Calculations on tungsten sulfoselenide in P-3m1 with r2SCAN + spin-orbit coupling yield a valence-band spin splitting of 0.00 meV, a valence-band spin-splitting constant of 0.00 eV Å, a conduction-band spin splitting of 0.00 meV and a spin-splitting coefficient α_CB of 0.00 eV Å.
Calculations on C12H30N2O14 in P-1 with r2SCAN+rVV10 shifted to the HSE06 gap yield a refractive index at 589 nm for light polarized at 36° to a of 1.50, a n at 589 nm along the indicatrix axis 18° from the crystallographic c axis of 1.59 and a real part of the refractive index at 589 nm with the electric field 44° off the b axis of 1.63.
With DFT-r2SCAN, we obtain for Tl2Cu3(SeO3)6 in P-1 an energy separation to the next valence band of the same spin of 0.01 eV.
With DFT-r2SCAN, we obtain for Y3Ni2Si4 in C2/m an average net Bader charge per Y atom of 1.73 e, an average net Bader charge per Ni atom of -1.05 e and an average net Bader charge per Si atom of -0.77 e.
With r2SCAN+rVV10, we obtain for NpHfS4 in C2/m an electron effective mass parallel to the layers of 3.2 mₑ, an electron DOS effective mass of 4.3 mₑ, an effective conduction band density of states (300 K) of 2.3e+20 per cm³, a separation between the lowest conduction band and the next one of the same spin of 0.01 eV, a m_h* of 4.5 mₑ and an in-plane m_h* of 3.5 mₑ.
Calculations on ZnIn6Sb2 in P-62m with r2SCAN+rVV10 yield a resistivity–mean free path product along the worst axis of 16.2 ×10⁻¹⁶ Ω m².
With DFT-r2SCAN, we obtain for BaV12S16 in Cm a hole effective mass along [010] of 2.8 mₑ, a hole band mass in a direction inclined at 8° to [100] of 5.1 mₑ and a hole effective mass at 8° from the c* axis of 21 mₑ.
With r2SCAN+rVV10, we obtain for C6H8O4Zn in P2/c an electron m* (∥ b) of 1.4 mₑ and an electron effective mass along c of 9.1 mₑ.